Calculated properties

When orthorhombic Cs$_{2}$CoSiO$_{4}$ (space group Cmc2$_{1}$) is calculated with r2SCAN+U, the formation enthalpy is -2.26 eV/atom. When monoclinic Nb$_{5}$Rh (space group C2/m) is calculated with r2SCAN, the formation enthalpy is -0.16 eV/atom.